First-principles data

Calculations on rhombohedral Sr8Ir4Co3Pt in R3m, #160 with SevenNet-l3i5 (machine-learned potential) yield a mixing energy relative to Sr2IrPt and Sr2IrCo in the R3m structure of -6.201 meV atom⁻¹.
With SevenNet-l3i5 (machine-learned potential), we obtain for monoclinic Sr4Ir2CoPt in Pm, #6 a mixing energy relative to Sr2IrPt and Sr2IrCo in the R3m structure of -12.13 meV atom⁻¹.